When orthorhombic Ag5Sn(100) surface (Cmmm) (6.3-Å-thick slab) is calculated with DFT-PBEsol, the near-Fermi-level density of states (DOS, window half-width ≈ 0.2 eV) is 0.389 states/eV per atom.
We ran HSEsol on tetragonal LaCuAlSi2(100) surface (I-4m2) (4.1-Å-thick slab) (remark: doubtful) and found that its near-Fermi-level density of states (DOS, window half-width ≈ 0.2 eV) is 0.590 states/eV per atom.
When the (001) surface of V4Rh (C2/m) (7.9 Å film) is calculated with rev-vdW-DF2, the near-Fermi-level density of states (DOS, window half-width ≈ 0.2 eV) is 1.168 states/eV per atom.
When hexagonal ScTi2Zn6(10-10) surface (P6/mmm) (6.4-Å-thick slab) is calculated with r²SCAN+rVV10, the near-Fermi-level density of states (DOS, window half-width ≈ 0.2 eV) is 1.095 states/eV per atom.
When monoclinic TiBi4(001) surface (C2/c) (4.5-Å-thick slab) is calculated with HISS, the near-Fermi-level density of states (DOS, window half-width ≈ 0.2 eV) is 0.300 states/eV per atom.
We ran DFT-r2SCAN on the (11-20) surface of BaLaTe2 (R-3m) (4.6 Å film) and found that its near-Fermi-level density of states (DOS, window half-width ≈ 0.2 eV) is 0.931 states/eV per atom.
When rhombohedral Fe4Co3 (R-3m) is calculated with HSEsol, the near-Fermi-level density of states (DOS, window half-width ≈ 0.2 eV) is 0.262 states/eV per atom, the spin polarisation of the electronic states near the Fermi level is -18.32 % and the maximum site-projected spin moment is 3.210 μB.
We ran r²SCAN-L on trigonal CrGa2S4 (P-3m1) and found that its near-Fermi-level density of states (DOS, window half-width ≈ 0.2 eV) is 0.509 states/eV per atom, its spin polarisation of the electronic states near the Fermi level is 66.59 % and its maximum site-projected spin moment is 3.478 μB.
When tetragonal SrPtZn(100) surface (P4/nmm) (10.8-Å-thick slab) is calculated with DFT-PBEsol, the near-Fermi-level density of states (DOS, window half-width ≈ 0.2 eV) is 0.372 states/eV per atom.
When tetragonal LaSc5Zn4(110) surface (P4/mmm) (9.4-Å-thick slab) is calculated with DFT-PBEsol, the near-Fermi-level density of states (DOS, window half-width ≈ 0.2 eV) is 1.269 states/eV per atom.
When Au2SnSb2 (R-3m) is calculated with DFT-HSE06, the near-Fermi-level density of states (DOS, window half-width ≈ 0.2 eV) is 0.408 states/eV per atom.
When cubic TaCo2Al(110) surface (Fm-3m) (8.3-Å-thick slab) is calculated with HISS, the near-Fermi-level density of states (DOS, window half-width ≈ 0.2 eV) is 0.255 states/eV per atom, the spin polarisation of the electronic states near the Fermi level is 39.76 % and the maximum site-projected spin moment is 1.639 μB.
When tetragonal Nb6NiCu(100) surface (I4/mmm) (9.3-Å-thick slab) is calculated with HISS, the near-Fermi-level density of states (DOS, window half-width ≈ 0.2 eV) is 0.724 states/eV per atom.
When orthorhombic VW2Si6 (C222) is calculated with DFT-r2SCAN, the near-Fermi-level density of states (DOS, window half-width ≈ 0.2 eV) is 0.262 states/eV per atom.
We ran DFT-PBEsol on orthorhombic PtAu5(010) surface (Cmmm) (11.9-Å-thick slab) (remark: doubtful: the k-mesh, or the interpolation on it, may be too coarse) and found that its near-Fermi-level density of states (DOS, window half-width ≈ 0.2 eV) is 0.323 states/eV per atom.
We ran DFT-HSE06 on In2Ga3N3As2 (Cm) and found that its near-Fermi-level density of states (DOS, window half-width ≈ 0.2 eV) is 0.045 states/eV per atom.